Computed values

crystal & space group & system & method & remark & result \\
\hline
monoclinic (P21/c) HfO2 with Si on 9.38% of the cation sites & - & stress-free, one quasi-random Hf29Si3O64 cell & r2SCAN+rVV10 & not checked against measurements; the monoclinic phase is strongly distorted & shortest pseudocubic lattice parameter 5.051 Å; bpc (apc ≤ bpc ≤ cpc) 5.057 Å; longest edge of the pseudocubic cell 5.330 Å \\
amorphous multicomponent oxide with In, Ga and Zn cations in a mole ratio of 10:1:1 & - & O atom (neighbours Ga at 1.87 Å (which has 4 O), In at 2.07 Å (5 O), In at 2.09 Å (3 O); 3.29 Å from the defect) at an O vacancy (charge +1; the missing O was bonded to 3 In; nearest metals In at 1.7 Å, In at 2.2 Å, In at 2.3 Å, In at 3.2 Å and In at 3.6 Å) & DFT-r2SCAN & a learned potential made the glass; this form is never the stable one in HSE06 & s-channel spin population in the atom's projector augmented-wave sphere 0.004 electrons; spin-up minus spin-down p occupancy of the atom's PAW sphere 0.048 electrons \\
aqueous equilibrium [Ru(H2O)6]³⁺ + C10H12N2O8⁴⁻ ⇌ [Ru(C10H12N2O8)(H2O)]⁻ + 5 H2O & - & ligand, in any protonation state: ethylenediaminetetraacetate & r2SCAN-D4/SMD//B3LYP-D4 with no outer waters & the same calculation in ωB97M-V/SMD missed its lab check; the method's mean absolute error on like measurements is 8.8 log units & log K for binding at 25 °C 78.5 \\
amorphous multicomponent oxide with In, Ga and Zn cations in a mole ratio of 3:1:2 & - & random atom, pristine structure & HSE06 ΔSCF on r2SCAN geometries & not checked against measurements; a learned potential made the glass & mean Zn 2p core-level binding-energy shift over 14 sites (relative to the Zn mean in the defect-free film) -0.07 eV; Zn 2p core-level binding energy shift relative to the Zn average in the defect-free film (minimum over 14 sites) -0.39 eV; Zn 2p core-level binding energy shift relative to the Zn average in the defect-free film (maximum over 14 sites) 0.31 eV; 1σ width of the Zn 2p core-level shift (CLS) distribution for 14 sites 0.20 eV \\
O2 on Se's site in free-standing monolayer 1T-ZrSe2 & - & - & DFT-HSE06 & depends on the cell's size; the same atoms are lower as another defect; not checked against measurements & E^f[D^0] with O2 gas and solid Se as reservoirs -4.04 eV \\
a-Al2O3 with 7.2 F/nm² & - & MoF6 adsorbed, supercell area of 1.11 nm² & HSE06-D3(BJ)//r2SCAN+rVV10 & not checked against measurements; a lower, reacted state exists; includes a rearrangement of the surface; one patch of a glass that a learned potential made; the slab has a lower form & E_ads of the molecule (negative = bound) -2.02 eV \\
wurtzite Zn0.67Mg0.33O with Ge on 2.08% of the cation sites and compensating vacancies on 2.08% of the cation sites & - & stress-free, one quasi-random Zn30Mg16GeO48 cell, uniform polarization reversal through the layered hexagonal structure & r2SCAN+rVV10 & - & saddle-point volume per cation site 22.55 Å^3; transition-state c/a ratio 1.347; calculated band gap (at the transition state) 1.85 eV \\
SiClI* → SiI* + Cl* step on the Si-terminated PtSi(011) slab (axes b < a < c) & - & - & rev-vdW-DF2 & - & Cl–Si distance in the transition state, breaking bond 2.81 Å; modulus of the imaginary harmonic frequency of the transition structure on a rigid slab 56 cm-1; net charge on the adsorbate at the saddle point (Bader partitioning) -0.20 e; ΔZPE‡ (forward) -0.01 eV \\
germanium (Ge) & - & point defect H_i, charge state +1, free-carrier scattering neglected & HSE06 (partly with r2SCAN force constants) + T-matrix and Boltzmann transport & the same calculation in r2SCAN missed its lab check on dopants that give free carriers; rough, as an atom is too loosely held to be harmonic & phonon thermal conductivity at 300 K and a defect density of 1 × 10¹⁷ cm⁻³ 66.5 W m⁻¹ K⁻¹; phononic thermal conductivity at 300 K with 1 × 10¹⁸ defects per cubic centimeter 66.3 W m⁻¹ K⁻¹; lattice thermal conductivity at 300 K for a defect concentration of 1 × 10¹⁹ cm⁻³ 64.8 W m⁻¹ K⁻¹; lattice thermal conductivity (LTC) with 1 × 10^20 defects/cm^3 at T = 300 K 56.9 W m⁻¹ K⁻¹; lattice thermal conductivity κL (300 K, 1e21 defects/cm³) 38.3 W m⁻¹ K⁻¹ \\
pristine p(2×2)-reconstructed Si(100) with buckled dimers & - & C atom (in CH3; bonded to 3 H, and to Si of the surface) of reacted AlMe3 (split into C2H6Al (on Si) and CH3 (on Si)), 0.85 nm⁻² coverage & r2SCAN ΔSCF on r2SCAN+rVV10 geometries & not checked against measurements; other products may be lower & C 1s CLS (reference: C bonded to 3 H and Al in TMAl gas) -0.54 eV; C 1s core-electron binding-energy shift excluding final-state relaxation, relative to C coordinated by 3 H and Al in gas-phase AlMe₃ 1.42 eV; final-state (screening) part of the C 1s shift (relative to C bonded to 3 H and Al in gaseous AlMe3) -1.96 eV \\
amorphous HfO2 with 6.7 OH per nm² & - & reaction O-H* + Hf(OtBu)4 → O-Hf(OtBu)3* + tBuOH (Hf(OtBu)4 = tetrakis(tert-butoxo)hafnium) at a full inhibitor layer of trimethoxy(propyl)silane (bound by Si(nPr)(OMe)3 + H* → SiC5H13O2* + CH4O; 2.5 per nm²), 1.19 nm² cell, gas at 10 Pa & transition-state theory on HSE06-D3(BJ)//r2SCAN+rVV10 & not checked against measurements; crowded by its periodic images; from a constrained structure, not a true saddle; one patch of a glass that a learned potential made; the final products' energy is unknown; with estimated vibrations & log10 of the site-normalized net reaction rate in s⁻¹ at 150 °C, with competing channels neglected -52.2; log10 of the site-normalized net reaction rate in s⁻¹ at 250 °C, with competing channels neglected -43.8; log10 of the site-normalized net reaction rate in s⁻¹ at 350 °C, with competing channels neglected -38.1 \\
InGaZnO4 in a low-density amorphous state at 5.53 g/cm³ & - & Ga atom (bonded to 4 O at 1.82 to 1.87 Å) (the 3rd highest in coupling of 3 such), quenched sample no. 1, free of defects & HSE06 on r2SCAN geometries & such values missed their lab check; a learned potential made the glass & ⁷¹Ga NMR quadrupolar coupling parameter C_Q 13.2 MHz \\
gas-phase dissociation AlCl(NHMe)⁻ → Al(NHMe) + Cl⁻ & - & - & ωB97M-V//ωB97X-D3(BJ) & not checked against measurements & reaction energy for dissociation at 0 K 1.44 eV \\
zirconium (Zr) & #194 & shear displacement of 1/3[-12-10] across the (10-11) slip plane & PBEsol on r2SCAN geometries & not checked against measurements & unstable stacking energy, atoms relaxed only perpendicular to the fault plane 638 mJ/m² \\
copper dialuminide (CuAl2) & #140 & unsupported nanowire of diameter 0.8 nm with its axis along [100], made, 21-atom Al14Cu7 repeat unit & RPBE on rescaled r2SCAN geometries & this method missed its lab check on elements' work functions & electron work function 4.08 eV \\
amorphous In-Ga oxide (In:Ga = 1:5) & - & O atom (bonded to 3 Ga; 3.69 Å from the defect) at interstitial H (charge -1; as a hydroxyl; nearest metals Ga at 2.5 Å, In at 2.6 Å, Ga at 2.7 Å, Ga at 3.0 Å and Ga at 3.1 Å) & DFT-r2SCAN & such values missed their lab check; a learned potential made the glass; metals trap two of the electrons, and in HSE06 such forms are almost never as stable as charge +1 & C_Q (e²qQ/h) of ¹⁷O 4.81 MHz; EFG tensor asymmetry 0.08 \\